Simulation summary

ionizing electron–SnF4(AsH3) collision producing SnF4 + AsH3⁺ + 2e in the gas phase
functional: ωB97M-V//ωB97X-D3(BJ)
remark: not checked against measurements
thermochemical threshold at 0 K: 10.13 eV

dissociative electron attachment to gas-phase MoO2HCl yielding O⁻ and Mo(O)HCl
functional: CCSD(T)//ωB97X-D3(BJ)
remark: not checked against measurements; some of this molecule's thresholds have a large triples correction
thermochemical threshold at 0 K: 5.01 eV

gas-phase dissociative ionization e⁻ + AlPhCl2 → AlPhCl + Cl⁺ + 2 e⁻
functional: CCSD(T)//ωB97X-D3(BJ)
remark: not checked against measurements
thermochemical threshold at 0 K: 18.04 eV

gas-phase ion-pair dissociation e⁻ + CoHF2 → CoF2⁺ + H⁻ + e⁻
functional: CCSD(T)//ωB97X-D3(BJ)
remark: not checked against measurements; spin-contaminated
thermochemical threshold at 0 K: 11.75 eV

gas-phase ion-pair formation e⁻ + SnMe3F → SnMe3⁺ + F⁻ + e⁻
functional: CCSD(T)//ωB97X-D3(BJ)
remark: not checked against measurements
thermochemical threshold at 0 K: 8.41 eV

gas-phase dissociative ionization e⁻ + HfCpH2 → HfH2⁺ + Cp + 2 e⁻
functional: ωB97M-V//ωB97X-D3(BJ)
remark: not checked against measurements
thermochemical threshold at 0 K: 11.83 eV

dissociative electron attachment to gas-phase ClNO2 yielding Cl⁻ and NO2
functional: r2SCAN-D4//ωB97X-D3(BJ)
remark: not checked against measurements
thermochemical threshold at 0 K: -1.99 eV

gas-phase ion-pair formation e⁻ + Ir(acac) → Ir⁺ + acac⁻ + e⁻, acac: acetylacetonato
functional: ωB97M-V//ωB97X-D3(BJ)
remark: not checked against measurements; includes a large, rough spin-orbit shift; a ground state's spin is unsure
thermochemical threshold at 0 K: 9.24 eV

the gas-phase dissociative ionization e⁻ + Rh(NH2) → Rh⁺ + NH2 + 2 e⁻
functional: CCSD(T)//ωB97X-D3(BJ)
remark: not checked against measurements; an atom's spin-orbit lowering may be too small
thermochemical threshold at 0 K: 9.98 eV

gas-phase dissociative ionization e⁻ + MgH(NEtMe) → MgH⁺ + NEtMe + 2 e⁻
functional: r2SCAN-D4//ωB97X-D3(BJ)
remark: not checked against measurements
thermochemical threshold at 0 K: 9.80 eV

gas-phase dissociative electron attachment e⁻ + ZrMe(OMe) → Zr(OMe) + CH3⁻
functional: B2GP-PLYP-D3(BJ)//ωB97X-D3(BJ)
remark: not checked against measurements; a ground state's spin is unsure; spin-contaminated
thermochemical threshold at 0 K: 2.81 eV

the gas-phase ion-pair formation e⁻ + RuCpCl → RuCl⁺ + Cp⁻ + e⁻
functional: B2GP-PLYP-D3(BJ)//ωB97X-D3(BJ)
remark: not checked against measurements
thermochemical threshold at 0 K: 11.11 eV